DFT results

| formula | symmetry | case | method | result |
|---|---|---|---|---|
| YRh2NiB | P4/mmm | -2% uniaxial strain along [100] | HSE06 | computed band gap 0.00 eV |
| La2PdSi3 | Pmm2 | under biaxial strain of +3% in the (001) plane, other dimensions fixed | TASK | density of states within about 0.2 eV of the Fermi level 0.309 states/eV per atom |